Q: What does r2SCAN+rVV10 give for P substituting for S (site 1 of 3) in BeLa3AlS7 (P63) (1 in 28)?
A: The total magnetic moment per cell is 1 μB and the maximum site-projected spin moment is 0.307 μB.

Q: What does r2SCAN meta-GGA give for a Co_Ge center (site 1 of 2) in GeS2 (Fdd2) (substitution level 1/12)?
A: The total magnetic moment per cell is 3 μB and the maximum site-projected spin moment is 1.997 μB.

Q: What does DFT-LDA give for a Ni_Ge center in 2H-Ge (substitution level 1/48) (remark: doubtful)?
A: The total magnetic moment per cell is 0.053 μB.

Task: estimate the r2SCAN meta-GGA result for a Ca_Co⁰ center in Ca2CoNi3P4 (P-4m2) (40-atom simulation cell) (remark: doubtful).
Answer: total magnetic moment per cell 3.659 μB

Q: What does r2SCAN+D3(BJ)-ATM give for Ti substituting for Al (site 3 of 4) in Al4PAs3 (Pmn21) (1 in 16)?
A: The total magnetic moment per cell is 1 μB and the maximum site-projected spin moment is 0.827 μB.

Task: estimate the DFT (PBEsol) result for Hf substituting for Zn in chalcopyrite ZnSnP2 (I-42d) (1 in 8) (remark: doubtful: the moment doesn't fit the electron count, so bands are partly filled on this k-mesh).
Answer: total magnetic moment per cell 0.593 μB and maximum site-projected spin moment 0.127 μB

Q: What does DFT (PBEsol) give for a Ga_Cd center in Cs3CdBr5 (I4/mcm) (substitution level 1/4)?
A: The total magnetic moment per cell is 1 μB and the maximum site-projected spin moment is 0.295 μB.

Q: What does DFT (PBEsol) give for a Ba_W center in 2H-WS2 (P63/mmc) (substitution level 1/8) (remark: doubtful: the moment doesn't fit the electron count, so bands are partly filled on this k-mesh)?
A: The total magnetic moment per cell is 0.511 μB and the maximum site-projected spin moment is 0.094 μB.